Simulation summary

reactant-complex minimum on the gas-phase potential energy surface for the oxidative addition Ru(C6H6) + SiHCl3 → RuH(SiCl3)(C6H6), S = 1 by ωB97X-V → Si-H distance (bond that the reaction breaks) 1.47 Å, Si-H Mayer bond order (bond that the reaction breaks) 0.94, Ru-Si distance (bond that the reaction forms) 5.38 Å, Ru-Si Mayer bond order (bond that the reaction forms) 0.00, Ru-H distance (bond that the reaction forms) 4.33 Å, Ru-H Mayer bond order (bond that the reaction forms) 0.00
second intermediate in the aqueous cleavage of the Si-H bond of SiH(GeH3)2-H (a cluster model of SiGe) by OH⁻ with N(CH3)4⁺, 3 further explicit waters, etchant at 1 mol/L, its parts already together, associative path; at this point: with the bond broken and a new group on the center by B3LYP-D4/C-PCM → Si-H distance (bond to the leaving group) 3.504 Å, Si-O distance (new bond) 1.649 Å, angle between the new bond and the bond to the leaving group 34 degrees